Simulation summary

We ran GGA-PBEsol on the band of the rock of CH2 bonded to C and N (mixed with the rock of CH3 bonded to C; the 2nd highest in wavenumber of 3 such; one mode per cell) at the reacting site after the step O-H* + Hf(NEt2)4 → O-Hf(NEt2)3* + HNEt2 on (101) surface of α-cristobalite SiO₂ with 4.9 Q³ silanols/nm² (A_cell = 1.6 nm²) (remark: not checked against measurements; the product may have lower forms; rough, from few k-points) and found that its in-plane infrared intensity I_x + I_y per cell is 11 km/mol.

When the reaction Sn-O + HBr → Sn-Br + H-O of one molecule with one Sn-O bond in SnO₂ glass (for cleavage of one 2.04 Å bond selected for a low transition-state energy, where the attacked Sn has 6 O neighbors and the departing O has 3 Sn neighbors, with angles of 100° and 121° to the bond at that O) is calculated with r2SCAN+rVV10 (remark: this method missed its lab check on reaction energies; a learned potential made the glass; other bonds change too; the search is unsure in glasses with a metal; the molecule splits at another bond first; the attacked bond doesn't fully break), the Gibbs free energy of reaction at 25 °C with each gas at 1 bar is 1.06 eV, the Gibbs free energy of reaction at 400 °C with each gas at 1 bar is 1.69 eV and the Gibbs free energy of reaction at 900 °C with each gas at 1 bar is 2.51 eV.

When Ir(111) surface under thermal ALD of Ir with Ir(CH₂CHCH₂)₃ and 1,3-cyclohexadiene supplied in turn (doses: 10 Pa for 2 s then 100 Pa for 10 s, with 5 s purges, chd: 1,3-cyclohexadiene) is calculated with a mean-field microkinetic model on optB88-vdW//rev-vdW-DF2 (worse than guessing on published processes) (remark: this model missed its lab check; the precursor already loosens a ligand as it lands; the model has no sink for the precursor's carbon, so any that stays limits growth; no growth of Ir, with solid C favoured; that may be false, as this functional puts deposition too far uphill; not yet steady), the net growth per cycle (GPC) of Ir at 100 °C is 0.016 atoms/nm².

We ran r²SCAN on an O atom (bonded to 1 In and 2 Zn at 1.94 to 2.12 Å) in amorphous mixed oxide of indium, gallium and zinc in the atomic proportions 5:1:6 (pristine, quenched model 7) (remark: such values missed their lab check; a learned potential made the glass; the sign means little, as η is near 1) and found that its C_Q(¹⁷O) is 3.68 MHz and its quadrupolar asymmetry parameter η_Q is 0.91.

When one impact of a neutral 25 eV Kr atom on bare monoclinic HfO2(-111) (incident along the normal, on a line that passes 0.80 Å from O 1.2 Å below the top and 1.59 Å from Hf 1.2 Å below the top, slab at 0 K, at the moment of the greatest force on the projectile) is calculated with PBEsol on r2SCAN geometries (remark: not checked against measurements; one trajectory, not a mean), the potential energy referenced to the undisturbed surface and a distant projectile is 11.43 eV.

When the etch step (*N)2(*NH)SiF + HF(g) + H2O(g) → (*N)2SiF2 + *NH2 + H2O(g) (HF breaking the Si-N back bond (to *NH), with H2O as the proton's relay) on a-Si₃N₄ (NH₂ areal density = 4.3 nm⁻², NH areal density = 4.3 nm⁻²) (site: Si, initial bonds: F 1.61 Å, N 1.70 Å, N 1.78 Å, N 1.82 Å, bond broken: 1.70 Å, cell area: 1.16 nm²) is calculated with HSE06-D3(BJ)//r2SCAN+rVV10 (remark: one patch of a glass that a learned potential made; one site of one small amorphous model; the surface is metastable, as it has a lower form), the calculated thin-slab bandgap (before the etch step, surface states included) is 4.55 eV, the slab HOMO energy vs. vacuum before the reaction step is -5.40 eV and the LUMO level of the slab before the etch step (E_vac = 0) is -0.85 eV.

We ran r²SCAN on an O atom (bonded to 2 In and 1 Ga; 3.34 Å from the defect) at an O vacancy (charge 0; the missing O was bonded to 3 Ga; nearest metals Ga at 1.6 Å, Ga at 2.5 Å, Zn at 2.6 Å, Ga at 2.6 Å and Ga at 3.3 Å) in amorphous mixed oxide of indium, gallium and zinc in the atomic proportions 1:3:2 (remark: such values missed their lab check; a learned potential made the glass) and found that its C_Q(¹⁷O) is 6.22 MHz and its quadrupolar asymmetry parameter η_Q is 0.26.

When chromium diffusion by exchange with a vacancy in RuSi [Pm3̄m] (substitutional on the Si site, paired with a Si vacancy, chemical potentials limited by the elemental phases or spontaneous vacancy formation, competing compounds neglected) is calculated with RPBE on r2SCAN geometries (remark: the same calculation in r2SCAN missed its lab check; diffusion in real samples may be far faster), the Q with thermal equilibrium vacancies (Ru-rich limit) is 3.48 eV and the Q with thermal equilibrium vacancies (Si-rich limit) is 3.95 eV.

We ran DFT-LDA on Hf-doped wurtzite AlN with Hf on 6.25% of cation sites and charge-compensating vacancies on 2.08% of cation sites (Al₄₄Hf₃N₄₈ SQS (one configuration), (0001) film strained biaxially by +1%, homogeneous +P to -P or reverse switching through the layered hexagonal structure) (remark: the same calculation in r2SCAN+rVV10 missed its lab check; real films switch at far lower fields) and found that its intrinsic coercive field from the maximum slope of the switching path, forward is 23.5 MV/cm and its theoretical intrinsic coercivity from the steepest slope of the polarization-reversal path, backward is 23.5 MV/cm.

We ran optB86b-vdW on r2SCAN geometries on yttrium diffusion by exchange with a vacancy in NbN [P6̄m2] (occupying the Nb lattice site, associated with a missing Nb atom) (remark: not checked against measurements) and found that its binding energy of the solute–vacancy pair (positive values mean binding) is 0.70 eV.

We ran r²SCAN on a near-interface V_Al in a pseudomorphic Al₀.₅Ga₀.₅N/GaN(0001) heterostructure (6.0 Å inside Al₀.₅Ga₀.₅N, measured from interface 2 with the N-polar (0001̄) face of GaN, bonded to 4 N) (remark: one site in one model; the same calculation in HSE06 missed its lab check) and found that its 0/-1 trap level above the GaN valence band edge is 0.74 eV, its -1/-2 trap level above the GaN valence band edge is 1.19 eV and its -2/-3 trap level above the GaN valence band edge is 1.43 eV.

We ran r²SCAN on a Ga atom (bonded to 5 O at 1.88 to 2.12 Å) in amorphous mixed oxide of indium, gallium and zinc in the atomic proportions 1:4:1 (pristine, quenched model 4) (remark: such values missed their lab check; a learned potential made the glass; the sign means little, as η is near 1) and found that its nuclear quadrupole coupling constant C_Q of ⁷¹Ga is 10.0 MHz and its quadrupolar asymmetry parameter η_Q is 1.

We ran r2SCAN ΔSCF on r2SCAN+rVV10 geometries on a Cl atom (in Cl2Ti; bonded to Ti, and to 2 Zn of the surface) of the adsorbed product of the step TiCl3* → TiCl2* + Cl* (earlier: TiCl4 dissociates at its bond to Cl) on bare wurtzite ZnO(10-10) (coverage 0.75 per nm²) (remark: not checked against measurements; the product may have lower forms) and found that its Cl 2p3/2 XPS chemical shift referenced to the Cl atom bonded to Ti in the free TiCl₄ molecule is -1.39 eV, its initial-state component of the Cl 2p3/2 binding energy shift with respect to Cl bound to Ti in gaseous TiCl₄ is -0.22 eV and its electronic relaxation part of the chlorine 2p3/2 XPS shift, referenced to Cl attached to Ti in TiCl₄ vapour is -1.17 eV.

When lithium on the aluminum site in MgAl₂O₄ spinel [Fd3̄m] is calculated with r2SCAN with HSE06 band edges + a polaron self-interaction correction, the ZPL of the conduction-band-to-defect transition (initial charge state -1) is 4.40 eV, the reorganization energy for electron capture by the q = -1 defect is 1.32 eV, the average phonon energy ⟨ħω⟩ for electron trapping at a defect of charge -1 is 76 meV, the lower bound to the Huang-Rhys S factor for electron capture at a centre in charge state -1 is 17.4, the classical electron capture barrier for charge state -1 is 1.81 eV and the emission bandwidth at 300 K for electron capture by a center of charge -1 is 0.79 eV.

When cyclo[C(CHCH3)CHCHCHCH] adsorbed on Ni-terminated δ-Ni2Si(100) (axes b < a < c) precovered with 15.3 Si per nm² (lateral cell area: 1.05 nm²) is calculated with rev-vdW-DF2 (remark: this method missed its lab check on clean surfaces), the adsorption energy E_ads (negative = bound) is -1.95 eV and the weakening of adsorption relative to the clean surface (positive if weaker) is 0.75 eV.

We ran HSE06 on r2SCAN geometries on an O atom (neighbours Ga at 1.87 Å (which has 4 O), Ga at 1.88 Å (4 O), In at 2.09 Å (4 O); 3.1 Å from the defect) at an O vacancy holding one H (charge +1; as H on metal; the missing O was bonded to 2 In and 2 Ga; nearest metals Ga at 1.9 Å, Ga at 2.4 Å, In at 2.4 Å, In at 2.8 Å and In at 3.4 Å) in amorphous In-Ga-Zn oxide (In:Ga:Zn = 2:3:1) (remark: such values missed their lab check; a learned potential made the glass) and found that its C_Q(¹⁷O) is 6.08 MHz and its quadrupolar asymmetry parameter η_Q is 0.23.

When silicon on the hafnium site complexed with the oxygen self-interstitial in HfZrO₄ [Pc] (polar orthorhombic phase, Hf and Zr in alternate (001) planes, charge +1, spin 1/2, about C1 symmetry, nucleus: Hf with 7 O at 2.02 to 2.28 Å, 3.1 Å from the atom with the most spin) is calculated with r2SCAN on HSE06 geometries (remark: this charge is never the stable one; the isotropic part lacks core polarization), the isotropic component of the ¹⁷⁷Hf hyperfine tensor is 11.9 MHz and the ¹⁷⁷Hf dipolar HFC A_dip (A∥ = A_iso + 2A_dip) is 4.54 MHz.

When an O atom (in C3H10AlN2O; bonded to C and Al; accepting 2 H bonds from N) of the adsorbed product of the step N-AlMe(OiPr)* + N2H4 → N-Al(OiPr)(NHNH2)* + CH4 (earlier: AlMe2(OiPr) monomer binds at N-H and loses Me as CH4) on AlN(10-10), with one NH2 on each top Al and one H on each top N (coverage 1.08 per nm²) is calculated with r2SCAN ΔSCF on r2SCAN+rVV10 geometries (remark: its lab check passed, but had no case like this; the product may have lower forms), the O 1s BE (vs. E_vac of the adsorbate-free surface, one-point calibration to experiment) is 535.18 eV.

When a near-interface Hf-O bond (regular, non-defective) in the HfSiO₄/Si(001) stack (1.4 Å into the amorphous HfSiO4 from interface 1, the upper (001) face of Si against HfSiO4, total charge 0, reaction: Hf-O + H2 → Hf-H + H-O) is calculated with HSE (remark: one path at one site in one model; not checked against measurements), the energy of the initial state with respect to the neutral site plus free H₂ is 0.27 eV, the transition-state energy relative to the isolated neutral site and gas-phase H₂ is 2.74 eV and the final-state energy on the reaction path, measured from the unreacted neutral site and isolated H₂ is 2.52 eV.

When Pd₂In [Pnma] ((001)-oriented single crystal, current direction [010], completely diffuse boundary scattering at the surfaces) is calculated with r2SCAN + a Boltzmann size-effect model (remark: not checked against measurements; its bulk resistivity comes from a calculation that missed its lab check), the thin-film resistivity at 295 K and 5 nm thickness is 20.8 uOhm cm, the thin-film resistivity at 295 K and 10 nm thickness is 15.5 uOhm cm and the thin-film resistivity at 295 K and 20 nm thickness is 12.6 uOhm cm.

When a Zn atom (bonded to 4 O; 2.95 Å from the defect) at an O vacancy holding two H (charge 0; as two H on metals; the missing O was bonded to 3 In and 1 Zn; nearest metals Zn at 2.3 Å, In at 2.3 Å, In at 2.4 Å, In at 2.5 Å and In at 3.0 Å) in amorphous mixed oxide of indium, gallium and zinc in the atomic proportions 1:3:6 is calculated with r²SCAN (remark: such values missed their lab check; a learned potential made the glass), the nuclear quadrupole coupling constant C_Q of ⁶⁷Zn is 23.2 MHz and the quadrupolar asymmetry parameter η_Q is 0.10.

We ran r2SCAN+rVV10 on a bilayer of GaSe-type In2SeTe (Te-In-In-Se from the bottom) on GaSe-type In2SeTe (Se-In-In-Te from the bottom) with its upper layer shifted 5/12 of the cell's long diagonal from AbbA AbbA stacking (sites lettered from the bottom, anions in capitals, AbbA BccB is at 1/3) (remark: not checked against measurements) and found that its E − E(AbbA BccB) is 10.73 meV per unit cell, its interlayer spacing d (between the facing atomic planes) is 3.510 Å and its electrostatic potential offset between vacuum plateaus (top minus bottom) is -17.2 mV.

We ran RPBE ΔSCF on r2SCAN+rVV10 geometries on an N atom (bonded to N) of intact adsorbed N2 on clean Co(0001) (1.19 nm⁻² coverage) (remark: not checked against measurements) and found that its N 1s XPS BE shift (ref. N bonded to N in N₂ gas, adsorbate-free surface WF added) is -6.19 eV.

When an unsupported 1.3-nm-thick nanosheet with (110) faces, made of Al₃Sc [Pm3̄m] (9 atomic layers, Al-terminated on both sides, ordered Cl adlayer of 4.2 atoms/nm² on the top surface, T = 300 K, transport along [11̄0]) is calculated with r²SCAN (remark: not checked against measurements), the ballistic conductance per unit width for a Fermi level shift of -0.2 eV is 7.88 G₀/nm, the ballistic conductance per unit width for a Fermi level shift of -0.1 eV is 8.19 G₀/nm, the ballistic conductance per unit width for a Fermi level shift of +0.1 eV is 7.75 G₀/nm and the ballistic conductance per unit width for a Fermi level shift of +0.2 eV is 6.97 G₀/nm.